Simulation summary

1. wurtzite gallium arsenide (space group P63mc), temperature: 300, bands: hse06, carriers: electrons, doping: 18: AMSET (r2SCAN's bands fitted to HSE06's, without spin-orbit coupling) AMSET Seebeck coefficient at 300 K and an electron concentration of 10¹⁸ cm⁻³ -203 μV/K, n-type PF_max at 300 K calculated with AMSET 23.3 μW/(cm K²), AMSET power factor at 300 K and optimal electron doping along the most favourable axis 30.6 μW/(cm K²), thermoelectric power factor (PF) anisotropy ratio, best/worst axis, with electron doping optimised for the best axis (AMSET, T = 300 K) 3.3, maximum n-type thermoelectric figure of merit at 300 K for an assumed κ_L 0.35